compound & symmetry & system & theory & remark & result \\
\hline
trigonal discandium carbide & P-3m1, No. 164 & - & HSE06 & - & DOS within ~0.4 eV of E$_{F}$ 0.547 states/eV per atom \\
Ta3InB2 & P63/mmc & neutral In vacancy, 36-atom cell & r2SCAN & - & average nearest-neighbor outward relaxation at the defect site -0.013 Å; maximum host-atom displacement 0.046 Å \\
orthorhombic NbRhNi & Amm2, No. 38 & point defect Ti$_\text{Nb}$ (next to 2 Nb, 4 Ni and 6 Rh), 25% Ti & PBEsol+DMFT & - & largest long-lived d-shell local moment in the paramagnetic state 0.102 Bohr magnetons; largest instantaneous d-electron local moment 1.739 Bohr magnetons \\
orthorhombic Mg$_{2}$PN$_{3}$ & Cmc2$_{1}$, No. 36 & point defect B$_\text{P}$, 1 in 6 & r2SCAN & - & a-axis lattice constant 9.643 Å; lattice constant b 5.658 Å; cell length c 4.668 Å; mean dopant-site bond length (CN = 4) 1.570 Å; relative change in mean atomic volume -0.980 % \\
4Hc-tantalum diselenide & - & point defect Si$_\text{Se}$ (site 2 of 4), 3.12% Si & HSE06 & doubtful: the cells may differ in a second way, such as a distortion that only some of them made, so their differences needn't come from the stated change & DOS within ~0.4 eV of E$_{F}$ 0.466 states/eV per atom \\
monoclinic HgZn$_{4}$SeS$_{3}$Te & Pm, No. 6 & - & PET-OMat-S+D3(BJ) (machine-learned potential) & - & highest phonon frequency at q = 0 for the cell used in the calculation 321.4 cm-1; energy relative to the composition-weighted average of HgZn$_{4}$Se$_{4}$Te and HgZn$_{4}$S$_{4}$Te in their R3m forms 7.852 meV per atom \\
monoclinic Ir$_{2}$AuZn$_{3}$ & C2/m, No. 12 & point defect Ga$_\text{Zn}$ (8-fold site), 1 in 12 & HSE06 & - & DOS within ~0.4 eV of E$_{F}$ 0.143 states/eV per atom \\
rhombohedral W$_{3}$Mo$_{3}$Al$_{2}$ (10-10) surface & R32, No. 155 & 8.1 Å film & PBEsol & - & workfunction 4.41 eV \\
hexagonal barium nickelate & P6$_{3}$mc, No. 186 & - & r2SCAN & doubtful & formation energy from the elements -1.96 eV per atom \\
tetragonal Sc$_{3}$Ru$_{2}$Ga & P4/mmm, No. 123 & - & r2SCAN & - & second-order elastic constant C$_{33}$ 180.9 GPa; second-order elastic constant C$_{44}$ 58.95 GPa; ν (Hill average) 0.288; polycrystalline P-wave velocity 5.600 km/s; transverse elastic wave velocity in the polycrystal 3.057 km/s; Debye temperature (elastic) 393.9 K \\
orthorhombic AuSnSb$_{2}$ (100) surface & Cmmm, No. 65 & 11.8 Å film & HSE06 & doubtful: it includes the strain energy of another functional's geometry & surface formation energy 0.20 J/m2 \\
triclinic RaGa$_{2}$SiSe$_{6}$ & P1, No. 1 & point defect v$_\text{Se}^{×}$ (site 5 of 6), 30-atom cell, from the pure elements & r2SCAN+SOC & doubtful: it includes the strain energy of another functional's geometry & formation energy 2.15 eV \\
AsP3 & Pm & sheet, 1 layer & LDA & doubtful & electron affinity χ 4.04 eV \\
tetragonal PtNi$_{3}$ & I4/mmm, No. 139 & - & PBEsol+DMFT & - & computed electronic band gap 0.00 eV \\
tetragonal NbW$_{7}$ & P4/mmm, No. 123 & point defect Cr$_\text{Nb}$, 1 in 4 & r2SCAN & - & a-axis lattice constant 4.485 Å; cell length c 6.342 Å; mean dopant-site bond length (CN = 8) 2.712 Å; relative change in mean atomic volume -1.068 % \\
Sc3PdGaSn & I4/mmm & - & WC & - & DOS within ~0.4 eV of E$_{F}$ 0.802 states/eV per atom \\